HSE06 hybrid DFT run on 3C-SiC, vanadium dopant on a silicon site, 3C polytype, charge 0, spin 1/2, about D2d symmetry, nucleus: C with 4 Si at 1.89 Å, 3.61 Å from the atom with the most spin, mean of 8 alike finished: ¹³C hyperfine tensor eigenvalue with the smallest absolute value = -0.25 MHz, middle principal component of the carbon-13 HFC tensor (ordered by magnitude) = -0.36 MHz, largest-magnitude principal value of the ¹³C hyperfine tensor = 1.11 MHz, core-polarization contribution to the ¹³C isotropic hyperfine coupling constant = 0.02 MHz
r2SCAN meta-GGA run on Ge in Fd-3m, ordered alloy with O substituting for 1 of 16 Ge atoms, neutral Imm2 Ge15O cell, uniaxial tension along [111], other stress components relaxed (remark: the cell distorts with no load, and only one orientation of that was followed) finished: ε_trans along [01-1] at ε_axial = +15% = -1.5 %, ε_trans along [01-1] at ε_axial = +17.5% = -1.6 %, ε_trans along [01-1] at ε_axial = +20% = -1.8 %, ε_trans along [01-1] at ε_axial = +22.5% = -1.7 %
rev-vdW-DF2 run on solid Cd2(C7H14NS2)4 (C7H14NS2 has SMILES CC(C)N(C(=S)[S-])C(C)C), molecular solid, P21/c, 2 f.u. per primitive cell finished: ρ_calc = 1.552 g/cc, lattice constant along the unique axis = 11.078 angstrom, lowest optical phonon frequency at Γ = 20 cm^-1
rev-vdW-DF2 run on Ru(tmm)(CO)3 adsorbed on Al-terminated RuAl(100) precovered with 6.2 CH3 per nm², 1.61 nm² cell, tmm: trimethylenemethane finished: shortest O–Al bond length between adsorbate and surface = 2.05 angstrom, maximum Ru–C bond distance in the adsorbate = 2.26 angstrom, r(C–C) within the adsorbate = 1.43 angstrom, maximum C–O bond distance in the adsorbate = 1.18 angstrom